First-principles data

- AlN(0001), with NH2 on three in four of the top Al atoms and NH3 on the rest, butylphosphonic acid adsorbed, 1.00 nm² cell: r2SCAN+rVV10 (remark: the polar slab has an unscreened field) shortest distance from the molecule's H to the surface's N 1.69 Å, shortest distance from the molecule's O to the surface's H 1.86 Å, elongation of the molecule's most stretched O-H bond on adsorption 6 %, net Bader charge of the adsorbed molecule -0.12 e
- amorphous Si3N4 with 4.3 NH2 and 4.3 NH per nm², bis(ethylcyclopentadienyl)ruthenium adsorbed on a full inhibitor layer of butylamine (bound by BuNH2 → C4H11N*; 1.7 per nm²), 1.16 nm² cell: r2SCAN+rVV10 (remark: one patch of a glass that a learned potential made; the reference layer relaxed to a lower form; the slab has a lower form) shortest distance from the molecule's H to the surface's N 2.42 Å, height of the precursor's Ru above the undisturbed layer's top heavy atom 0.2 Å, net Bader charge of the adsorbed molecule -0.01 e